Calculations on RbCsO6 (space group Cmmm) with HSE06 yield a theoretical bandgap of 0.0 eV. With PBEsol+DMFT, we obtain for CaGeNiSi2 (space group I4mm) a theoretical bandgap of 0.0 eV.